Computed values

Crystal	System	Method	Remark	Result
amorphous In-Ga-Zn oxide (In:Ga:Zn = 2:1:1)	O atom (bonded to 2 In and 2 Zn; 2.77 Å from the defect) at an O vacancy (charge +2; the missing O was bonded to 3 In and 1 Zn; nearest metals In at 2.4 Å, Zn at 2.5 Å, In at 2.6 Å, In at 2.6 Å and In at 3.4 Å)	r²SCAN	not checked against measurements; a learned potential made the glass; without the cell's charged background, about 0.2 eV higher per unit of positive charge; with the core hole its sign may differ	O 1s BE shift (initial state only) vs. mean O BE of the defect-free film 1.04 eV; initial-state chemical shift of the O 1s XPS binding energy from the same atom's defect-free value 0.37 eV
amorphous InGaZnO4 of low density (5.53 g/cm³)	O atom (bonded to 3 In and 1 Ga; 2.69 Å from the defect) at interstitial H (charge -1; as H on metal; nearest metals Zn at 1.6 Å, Ga at 2.0 Å, Zn at 3.0 Å, Zn at 3.1 Å and In at 3.2 Å)	r²SCAN	not checked against measurements; a learned potential made the glass; usually not the lowest form at this charge; without the cell's charged background, about 0.2 eV higher per unit of positive charge; with the core hole its sign may differ	O 1s BE shift (initial state only) vs. mean O BE of the defect-free film -0.03 eV; initial-state chemical shift of the O 1s XPS binding energy from the same atom's defect-free value -0.27 eV
amorphous In-Ga-Zn oxide (In:Ga:Zn = 2:3:1)	O atom (bonded to 1 In and 2 Ga; 3.54 Å from the defect) at an O vacancy holding one H (charge +1; as H on metal; the missing O was bonded to 1 In and 2 Ga; nearest metals Ga at 2.0 Å, In at 2.0 Å, Ga at 2.4 Å, Ga at 3.5 Å and Zn at 3.5 Å)	r²SCAN	not checked against measurements; a learned potential made the glass; without the cell's charged background, about 0.2 eV higher per unit of positive charge; with the core hole its sign may differ	O 1s BE shift (initial state only) vs. mean O BE of the defect-free film -0.09 eV; initial-state chemical shift of the O 1s XPS binding energy from the same atom's defect-free value 0.08 eV
non-crystalline In–Ga–Zn oxide with [In]:[Ga]:[Zn] = 3:2:1	O atom (of a hydroxyl; neighbours Ga at 1.87 Å (which has 4 O), In at 2.07 Å (6 O); H at 1.019 Å; 1.02 Å from the defect) at interstitial H (charge +1; as a hydroxyl; nearest metals Ga at 2.4 Å, In at 2.6 Å, In at 2.9 Å, In at 2.9 Å and In at 3.1 Å)	r²SCAN	not checked against measurements; a learned potential made the glass; includes a lasting rearrangement of the glass; without the cell's charged background, about 0.2 eV higher per unit of positive charge; with the core hole its sign may differ	O 1s BE shift (initial state only) vs. mean O BE of the defect-free film 0.86 eV; initial-state chemical shift of the O 1s XPS binding energy from the same atom's defect-free value 1.20 eV
amorphous In-Ga-O with In:Ga = 3:1	O atom (bonded to 4 In; to 3 In without the defect; 3.57 Å from the defect) at an O vacancy (charge 0; the missing O was bonded to 3 In and 1 Ga; nearest metals In at 1.9 Å, In at 2.2 Å, In at 2.5 Å, Ga at 3.1 Å and Ga at 3.5 Å)	r²SCAN	not checked against measurements; a learned potential made the glass; it may ionize in a larger cell; includes a lasting rearrangement of the glass; with the core hole its sign may differ	O 1s BE shift (initial state only) vs. mean O BE of the defect-free film -0.15 eV; initial-state chemical shift of the O 1s XPS binding energy from the same atom's defect-free value -0.03 eV
amorphous In-Ga-O with In:Ga = 1:5	O atom (bonded to 3 Ga; 3.00 Å from the defect) at interstitial H (charge -1; as a hydroxyl; nearest metals Ga at 2.4 Å, Ga at 2.7 Å, In at 2.7 Å, Ga at 2.9 Å and Ga at 3.6 Å)	r²SCAN	not checked against measurements; a learned potential made the glass; metals trap two of the electrons, and in HSE06 such forms are almost never as stable as charge +1; includes a lasting rearrangement of the glass; without the cell's charged background, about 0.2 eV higher per unit of positive charge; with the core hole its sign may differ	O 1s BE shift (initial state only) vs. mean O BE of the defect-free film -0.35 eV; initial-state chemical shift of the O 1s XPS binding energy from the same atom's defect-free value -0.13 eV
amorphous In-Ga-O with In:Ga = 1:1	O atom (bonded to 4 In; 2.85 Å from the defect) at interstitial H (charge +1; as a hydroxyl; nearest metals In at 2.6 Å, In at 2.7 Å, In at 2.7 Å, In at 3.0 Å and Ga at 3.0 Å)	r²SCAN	not checked against measurements; a learned potential made the glass; includes a lasting rearrangement of the glass; without the cell's charged background, about 0.2 eV higher per unit of positive charge; with the core hole its sign may differ	O 1s BE shift (initial state only) vs. mean O BE of the defect-free film 0.11 eV; initial-state chemical shift of the O 1s XPS binding energy from the same atom's defect-free value -0.06 eV
non-crystalline In–Ga–Zn oxide with [In]:[Ga]:[Zn] = 3:1:2	O atom (bonded to 1 In and 2 Ga; 3.69 Å from the defect) at interstitial H (charge +1; as a hydroxyl; nearest metals Zn at 2.3 Å, Zn at 2.4 Å, In at 2.6 Å, In at 2.6 Å and In at 2.8 Å)	r²SCAN	not checked against measurements; a learned potential made the glass; without the cell's charged background, about 0.2 eV higher per unit of positive charge; with the core hole its sign may differ	O 1s BE shift (initial state only) vs. mean O BE of the defect-free film 0.66 eV; initial-state chemical shift of the O 1s XPS binding energy from the same atom's defect-free value 0.11 eV
amorphous In-Ga-Zn oxide (In:Ga:Zn = 1:4:1)	O atom (bonded to 4 Ga; 3.12 Å from the defect) at interstitial H (charge +1; as a hydroxyl; nearest metals Ga at 2.4 Å, Ga at 2.5 Å, Ga at 2.6 Å, Ga at 2.6 Å and In at 2.7 Å)	r²SCAN	not checked against measurements; a learned potential made the glass; without the cell's charged background, about 0.2 eV higher per unit of positive charge; with the core hole its sign may differ	O 1s BE shift (initial state only) vs. mean O BE of the defect-free film 0.74 eV; initial-state chemical shift of the O 1s XPS binding energy from the same atom's defect-free value 0.33 eV
amorphous Ga-Zn oxide (Ga:Zn = 5:1)	O atom (bonded to 2 Ga and 1 Zn; 2.97 Å from the defect) at interstitial H (charge +1; as a hydroxyl; nearest metals Ga at 2.5 Å, Ga at 2.5 Å, Zn at 2.6 Å, Zn at 2.9 Å and Ga at 3.1 Å)	r²SCAN	not checked against measurements; a learned potential made the glass; without the cell's charged background, about 0.2 eV higher per unit of positive charge; with the core hole its sign may differ	O 1s BE shift (initial state only) vs. mean O BE of the defect-free film 0.20 eV; initial-state chemical shift of the O 1s XPS binding energy from the same atom's defect-free value 0.49 eV
non-crystalline In–Ga–Zn oxide with [In]:[Ga]:[Zn] = 10:1:1	O atom (bonded to 2 In and 1 Ga; to 3 In without the defect; 2.83 Å from the defect) at interstitial H (charge -1; as a hydroxyl; nearest metals In at 2.5 Å, In at 2.8 Å, In at 2.8 Å, Ga at 2.8 Å and Zn at 2.9 Å)	r²SCAN	not checked against measurements; a learned potential made the glass; it may ionize in a larger cell; metals trap two of the electrons, and in HSE06 such forms are almost never as stable as charge +1; includes a lasting rearrangement of the glass; without the cell's charged background, about 0.2 eV higher per unit of positive charge; with the core hole its sign may differ	O 1s BE shift (initial state only) vs. mean O BE of the defect-free film -0.29 eV; initial-state chemical shift of the O 1s XPS binding energy from the same atom's defect-free value 0.28 eV
amorphous In-Zn-O with In:Zn = 1:2	O atom (bonded to 2 In and 2 Zn; 3.26 Å from the defect) at interstitial H (charge +1; as a hydroxyl; nearest metals Zn at 2.3 Å, In at 2.6 Å, In at 2.8 Å, In at 2.9 Å and Zn at 3.2 Å)	r²SCAN	not checked against measurements; a learned potential made the glass; without the cell's charged background, about 0.2 eV higher per unit of positive charge; with the core hole its sign may differ	O 1s BE shift (initial state only) vs. mean O BE of the defect-free film 0.12 eV; initial-state chemical shift of the O 1s XPS binding energy from the same atom's defect-free value -0.03 eV
amorphous In-Ga-Zn oxide (In:Ga:Zn = 1:2:1)	O atom (bonded to 2 In, 1 Ga and 1 Zn; 2.60 Å from the defect) at an O vacancy (charge 0; the missing O was bonded to 3 In and 1 Ga; nearest metals In at 1.3 Å, Ga at 2.0 Å, In at 2.4 Å, In at 2.5 Å and Zn at 3.1 Å)	r²SCAN	not checked against measurements; a learned potential made the glass; with the core hole its sign may differ	O 1s BE shift (initial state only) vs. mean O BE of the defect-free film 0.64 eV; initial-state chemical shift of the O 1s XPS binding energy from the same atom's defect-free value 0.06 eV
amorphous In-Ga-Zn oxide (In:Ga:Zn = 1:1:2)	O atom (bonded to 1 Ga and 2 Zn; 3.94 Å from the defect) at an O vacancy holding one H (charge +1; as H on metal; the missing O was bonded to 1 In, 1 Ga and 1 Zn; nearest metals Ga at 1.6 Å, In at 2.1 Å, Zn at 2.4 Å, Zn at 3.2 Å and Zn at 3.3 Å)	r²SCAN	not checked against measurements; a learned potential made the glass; without the cell's charged background, about 0.2 eV higher per unit of positive charge; with the core hole its sign may differ	O 1s BE shift (initial state only) vs. mean O BE of the defect-free film -0.54 eV; initial-state chemical shift of the O 1s XPS binding energy from the same atom's defect-free value -0.03 eV
non-crystalline In–Ga–Zn oxide with [In]:[Ga]:[Zn] = 2:1:3	O atom (bonded to 2 In, 1 Ga and 1 Zn; 3.03 Å from the defect) at interstitial H (charge -1; as H on metal; nearest metals In at 1.8 Å, In at 2.5 Å, In at 2.9 Å, In at 3.2 Å and Zn at 3.3 Å)	r²SCAN	not checked against measurements; a learned potential made the glass; usually not the lowest form at this charge; without the cell's charged background, about 0.2 eV higher per unit of positive charge; with the core hole its sign may differ	O 1s BE shift (initial state only) vs. mean O BE of the defect-free film 0.25 eV; initial-state chemical shift of the O 1s XPS binding energy from the same atom's defect-free value -0.23 eV
amorphous In-Ga-Zn oxide (In:Ga:Zn = 1:1:4)	O atom (bonded to 1 In, 1 Ga and 1 Zn; 3.68 Å from the defect) at interstitial H (charge +1; as a hydroxyl; nearest metals Zn at 2.3 Å, Ga at 2.5 Å, Zn at 2.5 Å, In at 2.6 Å and Zn at 2.9 Å)	r²SCAN	not checked against measurements; a learned potential made the glass; includes a lasting rearrangement of the glass; without the cell's charged background, about 0.2 eV higher per unit of positive charge; with the core hole its sign may differ	O 1s BE shift (initial state only) vs. mean O BE of the defect-free film -0.31 eV; initial-state chemical shift of the O 1s XPS binding energy from the same atom's defect-free value 0.04 eV
amorphous In-Ga-O with In:Ga = 1:2	O atom (bonded to 1 In and 2 Ga; 2.42 Å from the defect) at an O vacancy (charge 0; the missing O was bonded to 4 Ga; nearest metals Ga at 1.8 Å, Ga at 2.1 Å, Ga at 2.3 Å, Ga at 2.3 Å and Ga at 3.2 Å)	r²SCAN	not checked against measurements; a learned potential made the glass; with the core hole its sign may differ	O 1s BE shift (initial state only) vs. mean O BE of the defect-free film 0.17 eV; initial-state chemical shift of the O 1s XPS binding energy from the same atom's defect-free value 0.14 eV
amorphous Ga-Zn-O with Ga:Zn = 1:1	O atom (bonded to 1 Ga and 2 Zn; 2.84 Å from the defect) at an O vacancy holding one H (charge -1; as H on metal; the missing O was bonded to 3 Ga; nearest metals Ga at 1.8 Å, Ga at 1.9 Å, Ga at 2.3 Å, Zn at 3.1 Å and Zn at 3.2 Å)	r²SCAN	not checked against measurements; a learned potential made the glass; metals trap two of the electrons, and in HSE06 such forms are almost never as stable as charge +1; without the cell's charged background, about 0.2 eV higher per unit of positive charge; with the core hole its sign may differ	O 1s BE shift (initial state only) vs. mean O BE of the defect-free film -0.64 eV; initial-state chemical shift of the O 1s XPS binding energy from the same atom's defect-free value -0.29 eV
non-crystalline In–Ga–Zn oxide with [In]:[Ga]:[Zn] = 4:1:1	O atom (bonded to 2 In and 1 Ga; 2.99 Å from the defect) at an O vacancy (charge 0; the missing O was bonded to 4 In; nearest metals In at 1.7 Å, In at 1.9 Å, In at 2.4 Å, In at 2.7 Å and In at 3.5 Å)	r²SCAN	not checked against measurements; a learned potential made the glass; with the core hole its sign may differ	O 1s BE shift (initial state only) vs. mean O BE of the defect-free film -0.02 eV; initial-state chemical shift of the O 1s XPS binding energy from the same atom's defect-free value 0.00 eV
Ga2O3 in the amorphous phase	O atom (bonded to 3 Ga; 3.39 Å from the defect) (the lower in shift of 2 such) at an O vacancy (charge 0; the missing O was bonded to 3 Ga; nearest metals Ga at 1.7 Å, Ga at 1.9 Å, Ga at 3.1 Å, Ga at 3.2 Å and Ga at 3.7 Å)	r²SCAN	not checked against measurements; a learned potential made the glass; includes a lasting rearrangement of the glass; with the core hole its sign may differ	O 1s BE shift (initial state only) vs. mean O BE of the defect-free film -0.45 eV; initial-state chemical shift of the O 1s XPS binding energy from the same atom's defect-free value 0.08 eV
amorphous In-Ga-Zn oxide (In:Ga:Zn = 5:1:3)	O atom (bonded to 4 In; 2.37 Å from the defect) at interstitial H (charge +1; as a hydroxyl; nearest metals Zn at 2.4 Å, In at 2.5 Å, In at 2.8 Å, In at 3.0 Å and In at 3.1 Å)	r²SCAN	not checked against measurements; a learned potential made the glass; without the cell's charged background, about 0.2 eV higher per unit of positive charge; with the core hole its sign may differ	O 1s BE shift (initial state only) vs. mean O BE of the defect-free film -0.27 eV; initial-state chemical shift of the O 1s XPS binding energy from the same atom's defect-free value -0.08 eV
amorphous Ga-Zn-O with Ga:Zn = 1:5	O atom (bonded to 1 Ga and 2 Zn; 2.97 Å from the defect) at an O vacancy holding one H (charge +1; as H on metal; the missing O was bonded to 4 Zn; nearest metals Zn at 1.8 Å, Zn at 1.9 Å, Zn at 1.9 Å, Zn at 2.7 Å and Ga at 3.8 Å)	r²SCAN	not checked against measurements; a learned potential made the glass; without the cell's charged background, about 0.2 eV higher per unit of positive charge; with the core hole its sign may differ	O 1s BE shift (initial state only) vs. mean O BE of the defect-free film 0.05 eV; initial-state chemical shift of the O 1s XPS binding energy from the same atom's defect-free value 0.17 eV
non-crystalline In–Ga–Zn oxide with [In]:[Ga]:[Zn] = 4:2:3	O atom (bonded to 3 In; 3.48 Å from the defect) at an O vacancy (charge +2; the missing O was bonded to 2 In, 1 Ga and 1 Zn; nearest metals Ga at 2.1 Å, In at 2.4 Å, In at 2.5 Å, Zn at 2.7 Å and In at 3.0 Å)	r²SCAN	not checked against measurements; a learned potential made the glass; without the cell's charged background, about 0.2 eV higher per unit of positive charge; with the core hole its sign may differ	O 1s BE shift (initial state only) vs. mean O BE of the defect-free film 0.14 eV; initial-state chemical shift of the O 1s XPS binding energy from the same atom's defect-free value 0.24 eV
amorphous In-Ga-O with In:Ga = 2:1	interstitial H (charge +1)	r²SCAN	not checked against measurements; a learned potential made the glass; without the cell's charged background, about 0.2 eV higher per unit of positive charge; with the core hole its sign may differ; some sites include a lasting rearrangement of the glass	site-averaged initial-state chemical shift of the O 1s binding energy (mean for O up to 4 Å from the defect, OH groups excluded, relative to their own defect-free values, 8 defect sites) 0.06 eV; initial-state ΔE_B(O 1s) (mean for non-hydroxyl O within 4 Å of the defect, referenced to the same atoms in the defect-free cell, lowest of 8 sites) -0.04 eV; initial-state O 1s binding energy shift (averaged over non-hydroxyl O within 4 Å of the defect, relative to the same atoms in the defect-free structure, maximum of 8 sites) 0.15 eV
amorphous HfO2 on amorphous In2O3	model's only O atom bonded to two Hf and two In in the amorphous In2O3 in a stack	PBEsol on HSE06 geometries	atoms' shifts narrowly missed their lab check; one small model of the interface	initial-state contribution to the O 1s binding-energy shift, measured from the mean line inside amorphous In2O3 0.20 eV
amorphous In-Zn-O with In:Zn = 1:3	O atom (bonded to 1 In and 3 Zn; 3.33 Å from the defect) at an O vacancy holding one H (charge -1; as H on metal; the missing O was bonded to 1 In and 3 Zn; nearest metals Zn at 1.5 Å, Zn at 2.0 Å, Zn at 2.1 Å, In at 2.1 Å and In at 3.5 Å)	r²SCAN	not checked against measurements; a learned potential made the glass; it may ionize in a larger cell; metals trap two of the electrons, and in HSE06 such forms are almost never as stable as charge +1; without the cell's charged background, about 0.2 eV higher per unit of positive charge; with the core hole its sign may differ	O 1s BE shift (initial state only) vs. mean O BE of the defect-free film 0.14 eV; initial-state chemical shift of the O 1s XPS binding energy from the same atom's defect-free value 0.23 eV